DFT results

Compound, Case, Theory, Distance from the germanium centre to a ligand nitrogen atom [Å], θ(N–Ge–N) [degrees]
gaseous Ge(NH2)2⁺, "doublet, cation of: diamidogermanium", ωB97X-D3(BJ), 1.776, 112